Computed values

* NbLu2LaO7 (Cmcm): PBEsol hole effective mass mh* harmonically averaged over directions 1.782 m₀
* Hf2ZrTiO2 (C2/m): r2SCAN V/N 14.7 Å3/atom
* Al2Ag4Mg (R-3m), (0001)-oriented surface, 6.9 Å film: r2SCAN (remark: doubtful) work function Φ 3.65 eV
* Hg2SSe (I-42d): PBEsol V/N 27.0 Å3/atom
* Pd3Pt2 (I4/mmm): HISS density of states within about 0.4 eV of the Fermi energy 1.129 states/eV per atom
* Mg4Rh3Cu (I4/mmm), (100) surface, 4.4 Å film: HISS computed bandgap energy 0.00 eV
* Pt4Si (P4/nmm): PBEsol (remark: doubtful) density of states within about 0.2 eV of the Fermi energy 0.597 states/eV per atom
* CuNiZrSi2 (I-4m2): r2SCAN a-axis length 3.739 Å, unit cell dimension c 9.914 Å, density 6.461 g cm⁻³, mean NN distance 2.409 Å, minimum interatomic distance 2.290 Å